crystal  space group  case  expt.  theory  result
BiClF8  P2/c  -  -  r2SCAN+D4  enthalpy of formation -1.48 eV/atom
K4Hf5O12  P-3m1  -  -  hybrid DFT (HSE06)  enthalpy of formation -3.06 eV/atom
Ta5B12  R-3m  spin-unpolarized  -  DFT (r2SCAN)  mass density 10.78 g cm⁻³; cohesive energy 7.42 eV/atom; total DOS at the Fermi energy 0.121 per eV per atom
LuRh2 Laves phase  -  (100) face  -  DFT (r2SCAN)  work function Φ 3.80 eV
Cs2KRhF6  Fm-3m  -  density = 4.59 g/cm³ (elpasolite, powder)  DFT (r2SCAN)  mass density 4.66 g cm⁻³; energy relative to the most stable decomposition products -47 meV per atom; cohesive energy 3.96 eV/atom
TiTa2Be2  P4/mbm  spin-unpolarized  -  DFT (r2SCAN)  mass density 10.23 g cm⁻³; cohesive energy 5.76 eV/atom; total DOS at the Fermi energy 1.13 per eV per atom
aluminum tantalate  F-43m  -  AlTaO4 (alumotantite, Pbcn): density = 7.47 g/cm³  hybrid DFT (HSE06)  calculated smallest direct band-gap energy Eg,dir 6.45 eV; mass density 3.20 g cm⁻³; energy relative to the most stable decomposition products 66 meV per atom
CrMnCo4Si2  P4/mmm  -  -  DFT-PBE  enthalpy of formation -0.37 eV/atom
Ra2P2PoS5  P-1  -  -  r2SCAN+D4  net spin moment 0.00 μB/atom
Ba2HgWO6  C2  -  -  HSEsol  net spin moment 0.00 μB/atom
Cu3AuBe2  C2221  -  -  DFT (r2SCAN)  volume 11.3 Å³ per atom
Cs2Ba2Cu3F12  C2/m  -  -  DFT-PBE  mass density 4.89 g cm⁻³; energy relative to the most stable decomposition products 21 meV per atom; cohesive energy 4.11 eV/atom
V2Fe4AlSi  R-3m  -  -  DFT (r2SCAN)  largest site-resolved magnetic moment 1.00 μB; μ_0M_s 0.00 T; abs((N_↑ − N_↓)/(N_↑ + N_↓)) at EF 0.0 %; E(lowest non-FM order) − E(FM) -8 meV per magnetic atom
CeFe2Rh13  R-3m  -  -  DFT (r2SCAN)  largest site-resolved magnetic moment 3.49 μB; μ_0M_s 0.00 T; abs((N_↑ − N_↓)/(N_↑ + N_↓)) at EF 0.0 %; E(lowest non-FM order) − E(FM) -5 meV per magnetic atom
Gd2Ni2Al  Immm  -  -  DFT (r2SCAN)  mass density 8.00 g cm⁻³; energy relative to the most stable decomposition products -12 meV per atom; cohesive energy 4.65 eV/atom; total DOS at the Fermi energy 0.77 per eV per atom
LiBiBr6  P312  -  -  HSEsol  net spin moment 0.00 μB/atom
Li6Nd3C  I4/mmm  -  -  r2SCAN+rVV10  enthalpy of formation 0.00 eV/atom
TiCuGe  Pnma  -  -  r2SCAN+rVV10  volume 14.2 Å³ per atom
FeCoAl2  I4/mmm  -  -  DFT (r2SCAN)  enthalpy of formation -0.37 eV/atom
scheelite-type calcium molybdate  I41/a  -  -  DD-r2SCANH with spin-orbit coupling  lowest direct band-to-band transition energy minus band gap in DD-r2SCANH 0.00 eV
YMn4Pt2Ge2  I4/mmm  -  -  r2SCAN+rVV10  volume 16.6 Å³ per atom
NbMnNi2Sb2  P-4m2  -  -  r2SCAN+rVV10  mass density 8.06 g cm⁻³; energy relative to the most stable decomposition products 54 meV per atom; cohesive energy 4.59 eV/atom; total DOS at the Fermi energy 0.47 per eV per atom
PaO2F  Fm-3m  -  -  DFT (r2SCAN)  enthalpy of formation -3.73 eV/atom
manganese monofluoride  R-3m  -  -  hybrid DFT (HSE06)  net spin moment 0.00 μB/atom